| Compound | Symmetry | System | Theory | Work function Φ [eV] |
|---|---|---|---|---|
| Zr5AgIn4 | P4/mmm | (101) surface, 9.2 Å film | r2SCAN | 3.7 |
| Ti5WMn4(110) slab | P4/mmm | slab thickness = 8.4 Å | PBEsol | 4.6 |